orthorhombic RuNbTa (#42) by LDA (remark: doubtful: the average over energy may be far from the value at the Fermi level itself, and can even change the other way) -> electronic density of states near the Fermi level (within about 0.4 eV) 0.833 states/eV per atom
1T-vanadium(IV) sulfide, Ta-for-vanadium substitution (Ta_V), 1 in 9 by HSE06+D3(BJ) -> electronic density of states near the Fermi level (within about 0.4 eV) 0.105 states/eV per atom, spin polarization near the Fermi level 80.29 %, net magnetic moment of the simulation cell (spin only) 9.004 Bohr magnetons, highest spin magnetic moment among all atomic sites 1.284 Bohr magnetons
CoSe (P-3m1), As substituting for Se, 1 in 18 by r2SCAN+rVV10+SOC -> electronic density of states near the Fermi level (within about 0.4 eV) 0.932 states/eV per atom
L10 iron platinum (#123), Zn-for-Fe substitution (Zn_Fe), 6.25% Zn by r²SCAN -> electronic density of states near the Fermi level (within about 0.4 eV) 0.589 states/eV per atom, spin polarization near the Fermi level -55.02 %, net magnetic moment of the simulation cell (spin only) 53.84 Bohr magnetons, highest spin magnetic moment among all atomic sites 3.348 Bohr magnetons
rhombohedral MoNb4S10 (#160), neutral Nb monovacancy (V_Nb) (site 3 of 4), 45-atom cell by rev-vdW-DF2 -> electronic density of states near the Fermi level (within about 0.4 eV) 0.497 states/eV per atom
monoclinic ordered Hf0.375Ti0.625Si (#6) by PBEsol -> electronic density of states near the Fermi level (within about 0.4 eV) 0.365 states/eV per atom
cubic Ga2Sc6N (#225) by N12 -> electronic density of states near the Fermi level (within about 0.4 eV) 0.851 states/eV per atom
YAg7Al5 (C2) by HSE06 -> electronic density of states near the Fermi level (within about 0.4 eV) 0.247 states/eV per atom